At the DFT-r2SCAN level, tetragonal Cd2P4SiSn (#82) (+2.4% biaxial strain in the (110) plane) (remark: doubtful) shows a static dielectric constant ε_0 of 13.5.

At the GAM level, tetragonal B3N2P (#119) shows a static dielectric constant ε_0 of 9.7.

At the DFT-PBEsol level, monoclinic Ba4LuO10Y3 (#8) shows a static dielectric constant ε_0 of 18.4.

At the DFT-r2SCAN level, monoclinic Ga2Li2S3Se (#5) (+4.5% shear strain between [001] and [010]) shows a static dielectric constant ε_0 of 7.6.

At the DFT-r2SCAN level, SrV2O6 (C2/m) (+1.6% biaxial strain in the (010) plane) shows a static dielectric constant ε_0 of 18.9.

At the DFT-r2SCAN level, Ba2Mg2TeSe3 (Pm) shows a static dielectric constant ε_0 of 16.6.

At the DFT-r2SCAN level, rhombohedral Ba2CdO6Te (#148) (+3.6% biaxial strain in the (0001) plane, other dimensions held) shows a static dielectric constant ε_0 of 22.7.

According to DFT-PBEsol, monoclinic AcNa2S4Y (#10) has a static dielectric constant ε_0 of 15.0.